Simulation summary

- CuSiSbS in R3m, rhombohedral: DFT-r2SCAN direction-averaged hole mass m_h (harmonic mean) 0.294 m₀
- BaGeP2 in I-42d, tetragonal: DFT (LDA) (remark: doubtful: the gap is so narrow that the bands may be inverted) direction-averaged hole mass m_h (harmonic mean) 0.319 m₀
- In2GaAlSe4 in C2: MN15-L direction-averaged hole mass m_h (harmonic mean) 0.553 m₀
- Li2ScGaS4 in I-4: DFT-PBEsol (remark: doubtful) direction-averaged hole mass m_h (harmonic mean) 1.640 m₀
- MgGa2GeN4 in Pm, monoclinic: mBEEF direction-averaged hole mass m_h (harmonic mean) 0.791 m₀
- ordered Hg0.2Zn0.8Te0.6S0.4 in P1, triclinic: DFT (LDA) direction-averaged hole mass m_h (harmonic mean) 0.179 m₀
- InGaSTe in Pm: DFT (LDA) direction-averaged hole mass m_h (harmonic mean) 0.673 m₀
- K2ScF5 in P4/mmm, tetragonal: DFT-HSE06 (remark: doubtful) direction-averaged hole mass m_h (harmonic mean) 4.673 m₀
- CaSrNF in R3m, rhombohedral: DFT-r2SCAN (remark: doubtful) direction-averaged hole mass m_h (harmonic mean) 4.130 m₀
- ordered In0.5Ga0.5S in P3m1, trigonal: LDA (VWN) direction-averaged hole mass m_h (harmonic mean) 0.299 m₀
- BaAg2SiTe2SSe in Cm: DFT-r2SCAN direction-averaged hole mass m_h (harmonic mean) 0.457 m₀, maximum zone-centre phonon frequency ω_max of the modelled cell 502.0 cm^-1
- Rb6Cl2IBr3 in C2, monoclinic: rev-vdW-DF2 (remark: doubtful) direction-averaged hole mass m_h (harmonic mean) 2.011 m₀
- K2AuF in R-3m, rhombohedral: vdW-DF2 direction-averaged hole mass m_h (harmonic mean) 2.078 m₀, Hill shear modulus 9.00 GPa, Young's modulus E in the Hill approximation 23.62 GPa, second-order elastic constant C11 27.55 GPa, second-order elastic constant C12 14.88 GPa
- CsLiZnSe2 in I-4m2, tetragonal: HLE17 direction-averaged hole mass m_h (harmonic mean) 0.883 m₀
- PbB2Se3S in C2: TASK direction-averaged hole mass m_h (harmonic mean) 0.503 m₀
- CdZnPbO4 in Imma, orthorhombic: DFT-r2SCAN (remark: doubtful: the gap is so narrow that the bands may be inverted) direction-averaged hole mass m_h (harmonic mean) 1.712 m₀